Task: estimate the SevenNet-l3i5 (machine-learned potential) result for Zr3GeO8 (P2/m).
Answer: ΔH_f -2.83 eV per atom

Q: What does PET-OMat-S (machine-learned potential) give for a sheet of SnSTe (P3m1) (1 layer) (remark: doubtful: it includes the strain energy of another functional's geometry)?
A: The ΔH_f is -0.15 eV per atom.

Task: estimate the LDA result for a sheet of Zr2WTiSe8 (C2/m) (1 layer) (remark: doubtful: it includes the strain energy of another functional's geometry).
Answer: ΔH_f -0.95 eV per atom

Q: What does PBEsol give for CsRbAgSbCl6 (F-43m)?
A: The ΔH_f is -1.32 eV per atom.

Task: estimate the PBEsol result for Al3Ga3AsP5 (Cm).
Answer: ΔH_f -0.46 eV per atom

Q: What does PET-MAD-S 1.6 (machine-learned potential) give for CaF2 (Pnma)?
A: The ΔH_f is -4.23 eV per atom.
As measured, CaF2 (Fm-3m) has a formation enthalpy of -1228 kJ/mol (298 K).

Task: estimate the PBEsol result for Zr2TaNbN4 (Pmm2).
Answer: ΔH_f -1.62 eV per atom

Q: What does LAK give for a sheet of Sn2Pt2S4Te3Se (remark: doubtful: it includes the strain energy of another functional's geometry)?
A: The ΔH_f is -0.24 eV per atom.

Q: What does r2SCAN give for Ce3ZrO8 (Pm-3m)?
A: The ΔH_f is -3.68 eV per atom.

Q: What does PBEsol give for Y3AsP2 (Immm)?
A: The ΔH_f is -1.64 eV per atom.

Task: estimate the PBE result for MnFe2Co (P2/m).
Answer: ΔH_f 0.06 eV per atom

Q: What does r2SCAN give for Hf4Zr3IrSi8 (Pm)?
A: The ΔH_f is -0.78 eV per atom.

Q: What does PBE give for Ta3CN2 (Amm2)?
A: The ΔH_f is -0.91 eV per atom.

Task: estimate the LDA result for In2GaTe4 (P3m1).
Answer: ΔH_f -0.20 eV per atom

Task: estimate the PBE+SOC result for GaSc3SeTe5 (Pm) (remark: doubtful: it includes the strain energy of another functional's geometry).
Answer: ΔH_f -1.00 eV per atom

Task: estimate the r2SCAN result for NiZnAl4 (I422).
Answer: ΔH_f -0.21 eV per atom